a CuS2(110) (Pa-3)/SnO2(100) (P42/mnm) stack was studied in r²SCAN+rVV10 (remark: this method failed a lab check: work of separation), where its work of interfacial separation equals 0.740 J/m^2.

Within r²SCAN+rVV10, a Pt(100) (Fm-3m)/Y2BiO2(001) (I4/mmm) stack, fit 2 is found to have a work of interfacial separation of 4.31 J/m^2, a shortest interfacial contact distance of 3.08 angstrom and a work function difference (Pt minus Y2BiO2) of 1.77 eV.

Within r²SCAN+rVV10, a WN(10-12) (P-6m2)/CaS(100) (Fm-3m) stack (remark: this method failed a lab check: work of separation) is found to have a work of interfacial separation of 1.33 J/m^2.

Fm-3m Ag(111) on Fm-3m Au(111) was studied in r²SCAN+rVV10, where its work of interfacial separation equals 2.48 J/m^2, its shortest interfacial contact distance equals 2.89 angstrom and its work function difference (Ag minus Au) equals -0.795 eV.

Within r²SCAN+rVV10, the Fe(110)–MoC(10−11) (tungsten carbide type) interface is found to have a work of separation (WoS) of 4.33 J/m^2, an adhesion energy Wad (capped at twice the metal's surface energy) of 4.33 J/m^2, a Young–Dupré contact angle of 58.3 degrees and an interface distance d_int of 2.02 angstrom.

a Ho(10-10) (P63/mmc)/MgO(100) (Fm-3m) stack, fit 2 was studied in r²SCAN+rVV10 (remark: this method failed a lab check: work of separation), where its work of interfacial separation equals 1.00 J/m^2.

a KBr(100) (Fm-3m)/K2Se(110) (Fm-3m) stack, fit 2 was studied in r²SCAN+rVV10, where its work of interfacial separation equals 0.247 J/m^2, its shortest interfacial contact distance equals 3.23 angstrom and its interfacial dipole shift equals -0.0129 eV.

a LiF(100) (Fm-3m)/Bi2O2Se(112) (I4/mmm) stack was studied in r²SCAN+rVV10, where its work of interfacial separation equals 0.307 J/m^2, its shortest interfacial contact distance equals 2.66 angstrom and its interfacial dipole shift equals -0.419 eV.

an Y3Ge4(001) (Cmcm)/SrO(100) (Fm-3m) stack was studied in r²SCAN+rVV10 (remark: this method failed a lab check: work of separation), where its work of interfacial separation equals 0.815 J/m^2.

Within r²SCAN+rVV10, a NaI(100) (Fm-3m)/YNiBi(100) (F-43m) stack is found to have a work of interfacial separation of 0.871 J/m^2, a shortest interfacial contact distance of 2.77 angstrom and an interfacial dipole shift of -1.33 eV.

Within r²SCAN+rVV10, an AuSn(10-11) (P63/mmc)/NaI(100) (Fm-3m) stack (remark: this method failed a lab check: work of separation) is found to have a work of interfacial separation of 0.365 J/m^2.

a LiI(100) (Fm-3m)/AlAs(100) (F-43m) stack was studied in r²SCAN+rVV10, where its work of interfacial separation equals 0.397 J/m^2, its shortest interfacial contact distance equals 2.51 angstrom and its interfacial dipole shift equals -0.560 eV.